Computed values

non-crystalline InGaZnO4, H atom (neighbours Zn at 1.73 Å (which has 4 O), Zn at 1.76 Å (4 O), In at 2.35 Å (5 O); nearest O at 2.26 and 2.33 Å) with the most spin in its sphere at interstitial H (charge 0; as H on metal; nearest metals Zn at 1.7 Å, Zn at 1.8 Å, In at 2.4 Å, Zn at 2.5 Å and In at 3.2 Å)
functional: HSE06 on r²SCAN geometries
remark: a learned potential made the glass; this form is never the stable one in HSE06
local s spin magnetization inside the PAW sphere: 0.214 electrons